Simulation summary

Q: What does r2SCAN give for intermetallic NiPt (space group R-3m)?
A: The EFG tensor eigenvalue V_zz for Pt is 2.32 ×10²¹ V/m² and the EFG asymmetry parameter η at the Pt site is 0.00.

Q: What does r2SCAN give for intermetallic Pd2AgAu (space group P4/mmm)?
A: The EFG tensor eigenvalue V_zz for Au is -4.80 ×10²¹ V/m², the EFG asymmetry parameter η at the Au site is 0.00, the unsigned quadrupole coupling constant (QCC) of Au is 63.5 MHz and the highest NQR transition frequency for Au is 31.8 MHz.

Q: What does r2SCAN give for intermetallic IrPdZn4 (space group C2/m)?
A: The EFG tensor eigenvalue V_zz for Ir is -22.0 ×10²¹ V/m², the EFG asymmetry parameter η at the Ir site is 0.52, the unsigned quadrupole coupling constant (QCC) of Ir is 435 MHz and the highest NQR transition frequency for Ir is 227 MHz.

Q: What does r2SCAN+rVV10 give for the rubidium lanthanum mercury sulfide RbLaHgS3 (space group Cmcm)?
A: The EFG tensor eigenvalue V_zz for Hg is -26.0 ×10²¹ V/m², the EFG asymmetry parameter η at the Hg site is 0.17, the unsigned quadrupole coupling constant (QCC) of Hg is 244 MHz and the highest NQR transition frequency for Hg is 122 MHz.

Q: What does r2SCAN give for intermetallic TiPt2Au (space group Pmmn)?
A: The EFG tensor eigenvalue V_zz for Pt is -5.51 ×10²¹ V/m² and the EFG asymmetry parameter η at the Pt site is 0.04.

Task: estimate the r2SCAN result for the calcium gold silicide CaAuSi (space group Pnma).
Answer: EFG tensor eigenvalue V_zz for Au 18.1 ×10²¹ V/m² and EFG asymmetry parameter η at the Au site 0.22

Q: What does r2SCAN give for the lanthanum iridium palladium antimonide LaIrPdSb2 (space group P4/nmm)?
A: The EFG tensor eigenvalue V_zz for Ir is -8.96 ×10²¹ V/m² and the EFG asymmetry parameter η at the Ir site is 0.00.

Q: What does r2SCAN give for the strontium aluminum iridium oxide SrAlIrO6 (space group P312)?
A: The EFG tensor eigenvalue V_zz for Ir is 10.1 ×10²¹ V/m², the EFG asymmetry parameter η at the Ir site is 0.80, the unsigned quadrupole coupling constant (QCC) of Ir is 200 MHz and the highest NQR transition frequency for Ir is 110 MHz.

Task: estimate the r2SCAN+rVV10 result for the cesium iridium bromide Cs3IrBr7 (space group P4/mbm).
Answer: EFG tensor eigenvalue V_zz for Ir -38.3 ×10²¹ V/m², EFG asymmetry parameter η at the Ir site 0.01, unsigned quadrupole coupling constant (QCC) of Ir 757 MHz and highest NQR transition frequency for Ir 378 MHz

Task: estimate the r2SCAN result for intermetallic YbAu2 (space group I4/mmm).
Answer: EFG tensor eigenvalue V_zz for Au -9.77 ×10²¹ V/m², EFG asymmetry parameter η at the Au site 0.01, unsigned quadrupole coupling constant (QCC) of Au 129 MHz and highest NQR transition frequency for Au 64.6 MHz

Q: What does r2SCAN give for CaIrAs (space group Cmcm)?
A: The EFG tensor eigenvalue V_zz for Ir is 11.8 ×10²¹ V/m² and the EFG asymmetry parameter η at the Ir site is 0.67.

Task: estimate the r2SCAN result for CaTa2Ir2 (space group I4/mmm).
Answer: EFG tensor eigenvalue V_zz for Ir -25.5 ×10²¹ V/m², EFG asymmetry parameter η at the Ir site 0.00, unsigned quadrupole coupling constant (QCC) of Ir 504 MHz and highest NQR transition frequency for Ir 252 MHz